DFT results

Calculations on a Cl atom (in Cl4Mo; bonded to Mo, and to Mo of the surface) of reacted MoCl5 (split into Cl4Mo (on Mo and O) and Cl (on Mo)) on Mo(110) surface with a 1/2 ML (2×1) oxygen overlayer in threefold sites (at a coverage of 0.89/nm²) with r²SCAN+rVV10 (remark: other products may be lower) yield an internuclear distance of the chlorine-molybdenum bond of 2.43 Å, a r(Cl_ads–Mo_surf) of 2.63 Å and a height h above the top non-H atom of the adsorbate-free slab of 1.3 Å.

Calculations on a Cl atom (bonded to Mo) of intact adsorbed MoO2Cl2 on bare monoclinic-phase HfO2 (001) substrate (at a coverage of 0.95/nm²) with r²SCAN+rVV10 (remark: the surface is metastable, as it has a lower form; partly dissociated, with a bond stretched by over 18%; at best metastable, as a reacted form is lower; a bond of the surface opens) yield an internuclear distance of the chlorine-molybdenum bond of 2.28 Å and a height h above the top non-H atom of the adsorbate-free slab of 2.9 Å.

Calculations on a Cl atom (in Cl4Mo; bonded to Mo, and to Ni of the surface) of reacted MoCl5 (split into Cl4Mo (on Ni and Si) and Cl (on Si)) on bare (010) surface of NiSi (space group Pnma, b < a and b < c) (at a coverage of 0.89/nm²) with r²SCAN+rVV10 (remark: the thin slab distorts; the surface is metastable, as it has a lower form; other products may be lower) yield an internuclear distance of the chlorine-molybdenum bond of 2.40 Å, a r(Cl_ads–Ni_surf) of 2.34 Å and a height h above the top non-H atom of the adsorbate-free slab of 2.6 Å.

With r²SCAN+rVV10, we obtain for a Cl atom (in Cl4Mo; bonded to Mo, and to 2 Cu of the surface; one of 2 alike) of the adsorbed product of the step MoCl5 → MoCl4* + Cl* on bare Cu(111) slab (at a coverage of 1.14/nm²) (remark: the product may have lower forms) an internuclear distance of the chlorine-molybdenum bond of 2.47 Å, a min. Cl-Cu bond length (to surface) of 2.45 Å, a Cl-Cu bond length to surface (max) of 2.60 Å and a height h above the top non-H atom of the adsorbate-free slab of 2.2 Å.

Calculations on a Cl atom (bonded to Mo) of intact adsorbed MoO2Cl2 on bare Rh(111) slab (at a coverage of 1.01/nm²) with r²SCAN+rVV10 (remark: at best metastable, as a reacted form is lower) yield an internuclear distance of the chlorine-molybdenum bond of 2.31 Å and a height h above the top non-H atom of the adsorbate-free slab of 4.6 Å.

Calculations on a Cl atom (bonded to Mo; one of 2 alike) of intact adsorbed MoCl5 on (2×2)-O/Ru(0001) (0.25 ML, hcp hollow) (at a coverage of 0.99/nm²) with r²SCAN+rVV10 (remark: at best metastable, as a reacted form is lower) yield an internuclear distance of the chlorine-molybdenum bond of 2.32 Å and a height h above the top non-H atom of the adsorbate-free slab of 2.7 Å.

With r²SCAN+rVV10, we obtain for a Cl atom (in ClMo; bonded to Mo, and to 2 W of the surface) of the adsorbed product of the step MoCl3* → MoCl2* + Cl* (earlier: MoCl5 dissociates at its bond to Cl, then the fragment gives Cl to the face) on bare W(110) slab (at a coverage of 0.88/nm²) (remark: one Cl had left the Mo atom beforehand, which the equation doesn't show; the product may have lower forms) an internuclear distance of the chlorine-molybdenum bond of 2.66 Å, a min. Cl-W bond length (to surface) of 2.61 Å, a Cl-W bond length to surface (max) of 2.71 Å and a height h above the top non-H atom of the adsorbate-free slab of 2.3 Å.

With r²SCAN+rVV10, we obtain for a Cl atom (bonded to Mo) of intact adsorbed MoCl5 on bare RuAl(110) (coverage 1.00 per nm²) (remark: at best metastable, as a reacted form is lower) an internuclear distance of the chlorine-molybdenum bond of 2.35 Å and a height h above the top non-H atom of the adsorbate-free slab of 4.7 Å.

With r²SCAN+rVV10, we obtain for a Cl atom (in ClMoO2; bonded to Mo) of the adsorbed product of the step O-H* + MoO2Cl2 → O-MoO2Cl* + HCl on (111) face of silicon in which each topmost atom carries one OH (at a coverage of 0.87/nm²) (remark: an idealized termination; the product may have lower forms) an internuclear distance of the chlorine-molybdenum bond of 2.25 Å and a height h above the top non-H atom of the adsorbate-free slab of 3.2 Å.

Calculations on a Cl atom (bonded to Mo; one of 2 alike) of intact adsorbed MoOCl4 on bare (0001) surface of α-Al2O3 (at a coverage of 0.73/nm²) with r²SCAN+rVV10 (remark: partly dissociated, with a bond stretched by over 18%; a bond of the surface opens) yield an internuclear distance of the chlorine-molybdenum bond of 2.28 Å and a height h above the top non-H atom of the adsorbate-free slab of 4.7 Å.

With r²SCAN+rVV10, we obtain for a Cl atom (in ClMoO2; bonded to Mo) of the adsorbed product of the step O-H* + MoO2Cl2 → O-MoO2Cl* + HCl on hydroxylated monoclinic ZrO2(-111), with 4.5 bridging OH per nm² (coverage 0.75 per nm²) (remark: the product may have lower forms) an internuclear distance of the chlorine-molybdenum bond of 2.28 Å and a height h above the top non-H atom of the adsorbate-free slab of 3.2 Å.

Calculations on a Cl atom (in ClMoO2; bonded to Mo, and to Pd of the surface) of the adsorbed product of the step MoO2Cl2 → MoO2Cl* + Cl* on bare Pd(111) slab (at a coverage of 0.95/nm²) with r²SCAN+rVV10 (remark: the product may have lower forms) yield an internuclear distance of the chlorine-molybdenum bond of 2.32 Å, a r(Cl_ads–Pd_surf) of 2.60 Å and a height h above the top non-H atom of the adsorbate-free slab of 2.6 Å.